Simulation summary

formula  space group  case  functional  remark  result
trigonal K<sub>2</sub>GeF<sub>6</sub>  -  uniaxial [0001] strain of -1.5%  DFT (PBEsol)  doubtful  hole effective mass m<sub>h</sub>* harmonically averaged over directions 6.168 m₀
PbHfO2S  P4/mmm  at 3 GPa  optB86b-vdW  -  theoretical smallest valence-to-conduction band gap at the same k-point 1.476 eV